| Crystal | System | Functional | Remark | Thermodynamic threshold (T = 0 K) [eV] |
|---|---|---|---|---|
| production of OH⁻ plus RuF₂ by dissociative attachment of a free electron to vapor-phase RuF₂(OH) | - | B2GP-PLYP-D3(BJ)//ωB97X-D3(BJ) | not checked against measurements | 0.66 |
| O⁻ + IrOI⁺ ion-pair channel of gas-phase IrO₂I under electron impact | - | r2SCAN-D4//ωB97X-D3(BJ) | not checked against measurements; a ground state's spin is unsure | 13.10 |
| F⁻ + SiF(NH₂)⁺ ion-pair channel of gas-phase SiF₂(NH₂) under electron impact | - | ωB97M-V//ωB97X-D3(BJ) | not checked against measurements | 10.38 |
| the gas-phase dissociative ionization e⁻ + IrCp(chd) → Ir(chd)⁺ + Cp + 2 e⁻ | chd: 1,3-cyclohexadiene | PBE0-D3(BJ)//ωB97X-D3(BJ) | not checked against measurements | 11.47 |
| gas-phase dissociative ionization e⁻ + LaHEt2 → LaHEt + C2H5⁺ + 2 e⁻ | - | ωB97M-V//ωB97X-D3(BJ) | not checked against measurements | 10.75 |
| reaction SiCl₂(C₂H₄)(g) + e⁻ → SiCl(C₂H₄)⁺(g, rearranged) + Cl⁻(g) + e⁻ | - | r2SCAN-D4//ωB97X-D3(BJ) | not checked against measurements | 8.43 |
| gas-phase ion-pair formation e⁻ + SiHMe(OEt)2 → SiHMe(OEt)⁺ + OEt⁻ + e⁻ | - | B2GP-PLYP-D3(BJ)//ωB97X-D3(BJ) | not checked against measurements | 9.76 |
| O atom elimination from WO₂ upon gas-phase electron capture to leave the WO⁻ anion | - | B2GP-PLYP-D3(BJ)//ωB97X-D3(BJ) | not checked against measurements | 6.05 |
| gas-phase dissociative electron attachment e⁻ + BCl2(OEt) → BCl(OEt)⁻ (as loosely held pieces) + Cl | - | PBE0-D3(BJ)//ωB97X-D3(BJ) | not checked against measurements | 4.24 |
| gas-phase ion-pair formation e⁻ + MoCl2(OMe) → MoCl2⁻ + OCH3⁺ (rearranged) + e⁻ | - | PBE0-D3(BJ)//ωB97X-D3(BJ) | not checked against measurements | 8.70 |
| gas-phase dissociative electron attachment e⁻ + AlMe2(OMe) → AlMe2 + OCH3⁻ | - | CCSD(T)//ωB97X-D3(BJ) | not checked against measurements | 3.55 |
| gas-phase dissociative ionization e⁻ + SiMe3(nBu) → SiMe3⁺ + nBu + 2 e⁻ | - | ωB97M-V//ωB97X-D3(BJ) | not checked against measurements | 9.94 |
| the gas-phase dissociative ionization e⁻ + GaMe2(vinyl) → GaMe(vinyl) + CH3⁺ + 2 e⁻ | - | r2SCAN-D4//ωB97X-D3(BJ) | not checked against measurements | 13.16 |
| gas-phase dissociative ionization e⁻ + W(O)Me → WMe + O⁺ + 2 e⁻ | - | B2GP-PLYP-D3(BJ)//ωB97X-D3(BJ) | not checked against measurements | 21.16 |
| gas-phase dissociative electron attachment e⁻ + SnMe3(OSiMe3) → SnMe3⁻ + OSiMe3 | - | PBE0-D3(BJ)//ωB97X-D3(BJ) | not checked against measurements | 2.70 |
| the gas-phase ion-pair formation e⁻ + PH(SiH3) → PH⁻ + SiH3⁺ + e⁻ | - | CCSD(T)//ωB97X-D3(BJ) | not checked against measurements | 9.90 |
| neutral loss of NH₂ on electron ionization of gaseous InF₂(NH₂) (products: InF₂⁺ + NH₂ + 2 e⁻) | - | B2GP-PLYP-D3(BJ)//ωB97X-D3(BJ) | not checked against measurements | 11.91 |
| gas-phase dissociative electron attachment e⁻ + Al(MeCp) → Al + MeCp⁻ | - | r2SCAN-D4//ωB97X-D3(BJ) | not checked against measurements | 2.29 |
| the gas-phase dissociative ionization e⁻ + TiOBr → TiBr + O⁺ + 2 e⁻ | - | PBE0-D3(BJ)//ωB97X-D3(BJ) | not checked against measurements | 20.60 |
| NO₂ + O⁺ + 2e⁻ channel in the electron ionization of gas-phase NO₃ | parent molecule: the neutral radical of the nitrato ligand | CCSD(T)//ωB97X-D3(BJ) | not checked against measurements | 15.47 |
| gas-phase dissociative ionization e⁻ + c-C4F8 → c-C4F7⁺ + F + 2 e⁻ | parent molecule: octafluorocyclobutane | ωB97M-V//ωB97X-D3(BJ) | - | 14.93 |
| the gas-phase dissociative ionization e⁻ + Rh(hfac)(CO) → Rh(hfac)⁺ + CO + 2 e⁻ | hfac: hexafluoroacetylacetonato | r2SCAN-D4//ωB97X-D3(BJ) | not checked against measurements | 10.39 |
| gas-phase ion-pair formation e⁻ + Nb(NEt2)3 → Nb(NEt2)2⁻ + NEt2⁺ (rearranged) + e⁻ | - | ωB97M-V//ωB97X-D3(BJ) | not checked against measurements | 8.08 |
| neutral loss of O₂CH on electron ionization of gaseous ZrCl₃(O₂CH) (products: ZrCl₃⁺ + O₂CH + 2 e⁻) | - | B2GP-PLYP-D3(BJ)//ωB97X-D3(BJ) | not checked against measurements | 13.31 |